According to GGA-PBE, TiWAlC (#186) (remark: doubtful: it includes the strain energy of another functional's geometry) has a ΔHf of -0.5 eV atom⁻¹.
According to SevenNet-0 (machine-learned potential), NaAgSe (P4/nmm) has an average volume per atom of 23 Å3/atom.
At the r2SCAN+rVV10 level, ZrTiSiGe (#6) shows an electronic density of states near the Fermi level (within about 0.4 eV) of 0.351 states/eV per atom.
According to PET-MAD-S 1.6 (machine-learned potential), Ga3AlSb2As2 (#38) (1 + 1 superlattice) has a G_Hill of 34.50 GPa, a Young's modulus E in the Hill approximation of 86.04 GPa, a maximum zone-centre phonon frequency ω_max of the modelled cell of 335.6 1/cm, a Poisson's ratio (Hill) of 0.247, a Vickers hardness (empirical model) of 5.209 GPa and a longitudinal sound velocity vl (polycrystalline) of 4.506 km/s.
According to rev-vdW-DF2, a 2D slab of SnBiSbTe4 has a calculated band gap of 0.7 eV.
According to r2SCAN+D3(BJ), a 2D slab of Sb2SeTe2 (remark: doubtful: it includes the strain energy of another functional's geometry) has a ΔHf of -0.1 eV atom⁻¹.
At the PET-OMat-S (machine-learned potential) level, Li4Ag2BiSb (P-4m2) (1 + 1 superlattice) shows a ΔHf of -0.4 eV atom⁻¹.
According to r2SCAN meta-GGA, LiBiSn2O6 (#146) has an electron effective mass m* of 0.76 m₀.